Computed values

IrCp(CO)2 adsorbed on Al/Ir-terminated IrAl(110)
functional: detailed balance with unit sticking on optB88-vdW//rev-vdW-DF2
remark: the same calculation in rev-vdW-DF2 missed its lab check on binding energies
common logarithm of the desorption rate coefficient k_des in s⁻¹ at 200 °C: -10.0
common logarithm of the desorption rate coefficient k_des in s⁻¹ at 300 °C: -5.0
common logarithm of the desorption rate coefficient k_des in s⁻¹ at 400 °C: -1.6

AlCpCl2 adsorbed on Al-terminated Al3Ta(110)
functional: detailed balance with unit sticking on rev-vdW-DF2
remark: this method missed its lab check on binding energies
common logarithm of the desorption rate coefficient k_des in s⁻¹ at 200 °C: -7.7
common logarithm of the desorption rate coefficient k_des in s⁻¹ at 300 °C: -3.3
common logarithm of the desorption rate coefficient k_des in s⁻¹ at 400 °C: -0.2

Co(CO)4 adsorbed on Al/Co-terminated CoAl(110)
functional: detailed balance with unit sticking on optB88-vdW//rev-vdW-DF2
remark: the same calculation in rev-vdW-DF2 missed its lab check on binding energies; some starts fell apart, so it may be short-lived
common logarithm of the desorption rate coefficient k_des in s⁻¹ at 200 °C: -20.9
common logarithm of the desorption rate coefficient k_des in s⁻¹ at 300 °C: -14.0
common logarithm of the desorption rate coefficient k_des in s⁻¹ at 400 °C: -9.2

RhCl(CO)2(ads) on RhAl(110) with Al/Rh termination
functional: detailed balance with unit sticking on r²SCAN+rVV10//rev-vdW-DF2
remark: the same calculation in rev-vdW-DF2 missed its lab check on binding energies; some starts fell apart, so it may be short-lived
common logarithm of the desorption rate coefficient k_des in s⁻¹ at 200 °C: -20.5
common logarithm of the desorption rate coefficient k_des in s⁻¹ at 300 °C: -13.8
common logarithm of the desorption rate coefficient k_des in s⁻¹ at 400 °C: -9.1

SiCl3I adsorbed on Si-terminated MnP-type RhSi(011) (axes b < a < c)
functional: detailed balance with unit sticking on r²SCAN+rVV10//rev-vdW-DF2
remark: the same calculation in rev-vdW-DF2 missed its lab check on binding energies
common logarithm of the desorption rate coefficient k_des in s⁻¹ at 200 °C: 9.7
common logarithm of the desorption rate coefficient k_des in s⁻¹ at 300 °C: 10.8
common logarithm of the desorption rate coefficient k_des in s⁻¹ at 400 °C: 11.5

SiBrI3 on Si-terminated h-MoSi2(10-11)
functional: detailed balance with unit sticking on rev-vdW-DF2
remark: this method missed its lab check on binding energies
common logarithm of the desorption rate coefficient k_des in s⁻¹ at 200 °C: 10.5
common logarithm of the desorption rate coefficient k_des in s⁻¹ at 300 °C: 11.6
common logarithm of the desorption rate coefficient k_des in s⁻¹ at 400 °C: 12.4

adsorbed Ti(CH3)Cl3 on Si–Ti-terminated C54-TiSi2(131) (lattice constants ordered a < b < c)
functional: detailed balance with unit sticking on r²SCAN+rVV10//rev-vdW-DF2
remark: the same calculation in rev-vdW-DF2 missed its lab check on binding energies; some starts fell apart, so it may be short-lived
common logarithm of the desorption rate coefficient k_des in s⁻¹ at 200 °C: -15.0
common logarithm of the desorption rate coefficient k_des in s⁻¹ at 300 °C: -9.1
common logarithm of the desorption rate coefficient k_des in s⁻¹ at 400 °C: -5.1

CH3CH(CH3)CH3 adsorbate on Ru(0001)
functional: detailed balance with unit sticking on optB88-vdW//rev-vdW-DF2
remark: the same calculation in rev-vdW-DF2 missed its lab check on binding energies
common logarithm of the desorption rate coefficient k_des in s⁻¹ at 200 °C: 8.9
common logarithm of the desorption rate coefficient k_des in s⁻¹ at 300 °C: 10.0
common logarithm of the desorption rate coefficient k_des in s⁻¹ at 400 °C: 10.7

BH2OH adsorbate on Mo(111)
functional: detailed balance with unit sticking on RPBE//rev-vdW-DF2
remark: the same calculation in rev-vdW-DF2 missed its lab check on binding energies
common logarithm of the desorption rate coefficient k_des in s⁻¹ at 200 °C: 4.9
common logarithm of the desorption rate coefficient k_des in s⁻¹ at 300 °C: 7.0
common logarithm of the desorption rate coefficient k_des in s⁻¹ at 400 °C: 8.5

BH2Cl adsorbed on Cu(111)
functional: detailed balance with unit sticking on r²SCAN+rVV10//rev-vdW-DF2
remark: the same calculation in rev-vdW-DF2 missed its lab check on binding energies
common logarithm of the desorption rate coefficient k_des in s⁻¹ at 200 °C: 2.3
common logarithm of the desorption rate coefficient k_des in s⁻¹ at 300 °C: 4.7
common logarithm of the desorption rate coefficient k_des in s⁻¹ at 400 °C: 6.4

CH3* on Si-terminated NiSi2(111)
functional: detailed balance with unit sticking on optB88-vdW//rev-vdW-DF2
remark: the same calculation in rev-vdW-DF2 missed its lab check on binding energies
common logarithm of the desorption rate coefficient k_des in s⁻¹ at 200 °C: -10.9
common logarithm of the desorption rate coefficient k_des in s⁻¹ at 300 °C: -6.2
common logarithm of the desorption rate coefficient k_des in s⁻¹ at 400 °C: -2.9

CH2CNH adsorbate on Rh(111)
functional: detailed balance with unit sticking on rev-vdW-DF2
remark: this method missed its lab check on binding energies
common logarithm of the desorption rate coefficient k_des in s⁻¹ at 200 °C: -6.2
common logarithm of the desorption rate coefficient k_des in s⁻¹ at 300 °C: -2.0
common logarithm of the desorption rate coefficient k_des in s⁻¹ at 400 °C: 1.0

CH3C(CH3)NCCH adsorbed on Co/Si-terminated CoSi(100)
functional: detailed balance with unit sticking on rev-vdW-DF2
remark: this method missed its lab check on binding energies
common logarithm of the desorption rate coefficient k_des in s⁻¹ at 200 °C: -7.6
common logarithm of the desorption rate coefficient k_des in s⁻¹ at 300 °C: -2.8
common logarithm of the desorption rate coefficient k_des in s⁻¹ at 400 °C: 0.5

SiCl2I2 adsorbed on Si-terminated IrSi(011) (axes b < a < c)
functional: detailed balance with unit sticking on optB88-vdW//rev-vdW-DF2
remark: the same calculation in rev-vdW-DF2 missed its lab check on binding energies
common logarithm of the desorption rate coefficient k_des in s⁻¹ at 200 °C: 8.3
common logarithm of the desorption rate coefficient k_des in s⁻¹ at 300 °C: 9.7
common logarithm of the desorption rate coefficient k_des in s⁻¹ at 400 °C: 10.7

CH3CHCH2* on Si-terminated TaSi2(10-12)
functional: detailed balance with unit sticking on r²SCAN+rVV10//rev-vdW-DF2
remark: the same calculation in rev-vdW-DF2 missed its lab check on binding energies
common logarithm of the desorption rate coefficient k_des in s⁻¹ at 200 °C: 5.4
common logarithm of the desorption rate coefficient k_des in s⁻¹ at 300 °C: 7.6
common logarithm of the desorption rate coefficient k_des in s⁻¹ at 400 °C: 9.1

CH3C(CH3)O adsorbed on W(110)
functional: detailed balance with unit sticking on rev-vdW-DF2
remark: this method missed its lab check on binding energies
common logarithm of the desorption rate coefficient k_des in s⁻¹ at 200 °C: -2.2
common logarithm of the desorption rate coefficient k_des in s⁻¹ at 300 °C: 1.3
common logarithm of the desorption rate coefficient k_des in s⁻¹ at 400 °C: 3.8

Al(CH3CH(CH2)CH3)2(EtCp) adsorbed on Al-terminated RuAl(100)
functional: detailed balance with unit sticking on optB88-vdW//rev-vdW-DF2
remark: the same calculation in rev-vdW-DF2 missed its lab check on binding energies
common logarithm of the desorption rate coefficient k_des in s⁻¹ at 200 °C: -2.7
common logarithm of the desorption rate coefficient k_des in s⁻¹ at 300 °C: 1.3
common logarithm of the desorption rate coefficient k_des in s⁻¹ at 400 °C: 4.0

Pt(MeCp)(CH3)3 adsorbed on Pt(111)
functional: detailed balance with unit sticking on r²SCAN+rVV10//rev-vdW-DF2
remark: the same calculation in rev-vdW-DF2 missed its lab check on binding energies
common logarithm of the desorption rate coefficient k_des in s⁻¹ at 200 °C: -0.9
common logarithm of the desorption rate coefficient k_des in s⁻¹ at 300 °C: 2.5
common logarithm of the desorption rate coefficient k_des in s⁻¹ at 400 °C: 4.8

(CH3)3CNH2 adsorbed on Si-terminated Mo5Si3(110)
functional: detailed balance with unit sticking on r²SCAN+rVV10//rev-vdW-DF2
remark: the same calculation in rev-vdW-DF2 missed its lab check on binding energies
common logarithm of the desorption rate coefficient k_des in s⁻¹ at 200 °C: 6.4
common logarithm of the desorption rate coefficient k_des in s⁻¹ at 300 °C: 8.2
common logarithm of the desorption rate coefficient k_des in s⁻¹ at 400 °C: 9.5

NH3(ads) on Ti5Si3(0001) with Si/Ti termination
functional: detailed balance with unit sticking on rev-vdW-DF2
remark: this method missed its lab check on binding energies; the program warned about an electronic state
common logarithm of the desorption rate coefficient k_des in s⁻¹ at 200 °C: 3.1
common logarithm of the desorption rate coefficient k_des in s⁻¹ at 300 °C: 5.2
common logarithm of the desorption rate coefficient k_des in s⁻¹ at 400 °C: 6.7

AlH2(CH3)* on Al-terminated Al3Ti(110)
functional: detailed balance with unit sticking on r²SCAN+rVV10//rev-vdW-DF2
remark: the same calculation in rev-vdW-DF2 missed its lab check on binding energies
common logarithm of the desorption rate coefficient k_des in s⁻¹ at 200 °C: -5.3
common logarithm of the desorption rate coefficient k_des in s⁻¹ at 300 °C: -1.3
common logarithm of the desorption rate coefficient k_des in s⁻¹ at 400 °C: 1.4

adsorbed (CH3)3CNH2 on β-phase Mo2N(001) with a mixed Mo–N termination
functional: detailed balance with unit sticking on rev-vdW-DF2
remark: this method missed its lab check on binding energies
common logarithm of the desorption rate coefficient k_des in s⁻¹ at 200 °C: 1.1
common logarithm of the desorption rate coefficient k_des in s⁻¹ at 300 °C: 3.9
common logarithm of the desorption rate coefficient k_des in s⁻¹ at 400 °C: 5.8

CO2 adsorbed on N/Ti-terminated TiN(100)
functional: detailed balance with unit sticking on rev-vdW-DF2
remark: this method missed its lab check on binding energies
common logarithm of the desorption rate coefficient k_des in s⁻¹ at 200 °C: 7.8
common logarithm of the desorption rate coefficient k_des in s⁻¹ at 300 °C: 9.4
common logarithm of the desorption rate coefficient k_des in s⁻¹ at 400 °C: 10.4

HCHO adsorbed on Si-terminated ZrSi2(021) (axes c < a < b)
functional: detailed balance with unit sticking on rev-vdW-DF2
remark: this method missed its lab check on binding energies
common logarithm of the desorption rate coefficient k_des in s⁻¹ at 200 °C: -2.2
common logarithm of the desorption rate coefficient k_des in s⁻¹ at 300 °C: 1.1
common logarithm of the desorption rate coefficient k_des in s⁻¹ at 400 °C: 3.4

Al(CH3)3 adsorbate on Al-terminated γ-TiAl (110)
functional: detailed balance with unit sticking on rev-vdW-DF2
remark: this method missed its lab check on binding energies; some starts fell apart, so it may be short-lived
common logarithm of the desorption rate coefficient k_des in s⁻¹ at 200 °C: 8.1
common logarithm of the desorption rate coefficient k_des in s⁻¹ at 300 °C: 9.7
common logarithm of the desorption rate coefficient k_des in s⁻¹ at 400 °C: 10.9

CH3CH2CH3 adsorbate on Ni(111)
functional: detailed balance with unit sticking on r²SCAN+rVV10//rev-vdW-DF2
remark: the same calculation in rev-vdW-DF2 missed its lab check on binding energies
common logarithm of the desorption rate coefficient k_des in s⁻¹ at 200 °C: 10.7
common logarithm of the desorption rate coefficient k_des in s⁻¹ at 300 °C: 11.4
common logarithm of the desorption rate coefficient k_des in s⁻¹ at 400 °C: 11.8

SiF2I2 on Si-terminated tetragonal WSi2(112)
functional: detailed balance with unit sticking on r²SCAN+rVV10//rev-vdW-DF2
remark: the same calculation in rev-vdW-DF2 missed its lab check on binding energies
common logarithm of the desorption rate coefficient k_des in s⁻¹ at 200 °C: 11.7
common logarithm of the desorption rate coefficient k_des in s⁻¹ at 300 °C: 12.5
common logarithm of the desorption rate coefficient k_des in s⁻¹ at 400 °C: 13.1

PF3* on Si-terminated Mo3Si(110)
functional: detailed balance with unit sticking on RPBE//rev-vdW-DF2
remark: the same calculation in rev-vdW-DF2 missed its lab check on binding energies
common logarithm of the desorption rate coefficient k_des in s⁻¹ at 200 °C: 8.3
common logarithm of the desorption rate coefficient k_des in s⁻¹ at 300 °C: 9.7
common logarithm of the desorption rate coefficient k_des in s⁻¹ at 400 °C: 10.6

Zn(C2H5)Cl adsorbate on Ir(111)
functional: detailed balance with unit sticking on r²SCAN+rVV10//rev-vdW-DF2
remark: the same calculation in rev-vdW-DF2 missed its lab check on binding energies; a bond is so stretched that an adsorbate may be little more than its pieces; some starts fell apart, so it may be short-lived
common logarithm of the desorption rate coefficient k_des in s⁻¹ at 200 °C: -4.3
common logarithm of the desorption rate coefficient k_des in s⁻¹ at 300 °C: -0.8
common logarithm of the desorption rate coefficient k_des in s⁻¹ at 400 °C: 1.6

CH3NH2* on Si-terminated CoSi2(111)
functional: detailed balance with unit sticking on r²SCAN+rVV10//rev-vdW-DF2
remark: the same calculation in rev-vdW-DF2 missed its lab check on binding energies
common logarithm of the desorption rate coefficient k_des in s⁻¹ at 200 °C: 2.9
common logarithm of the desorption rate coefficient k_des in s⁻¹ at 300 °C: 5.2
common logarithm of the desorption rate coefficient k_des in s⁻¹ at 400 °C: 6.8

ring species CH(SiCl3)CHCHCHCH adsorbed on TiSi(210) with Si as the outermost layer (b axis shortest, a axis longest)
functional: detailed balance with unit sticking on r²SCAN+rVV10//rev-vdW-DF2
remark: the same calculation in rev-vdW-DF2 missed its lab check on binding energies
common logarithm of the desorption rate coefficient k_des in s⁻¹ at 200 °C: 7.1
common logarithm of the desorption rate coefficient k_des in s⁻¹ at 300 °C: 8.9
common logarithm of the desorption rate coefficient k_des in s⁻¹ at 400 °C: 10.1

CH3 adsorbed on the N termination of epsilon-TaN(10-11)
functional: detailed balance with unit sticking on rev-vdW-DF2
remark: this method missed its lab check on binding energies
common logarithm of the desorption rate coefficient k_des in s⁻¹ at 200 °C: -12.4
common logarithm of the desorption rate coefficient k_des in s⁻¹ at 300 °C: -7.5
common logarithm of the desorption rate coefficient k_des in s⁻¹ at 400 °C: -4.1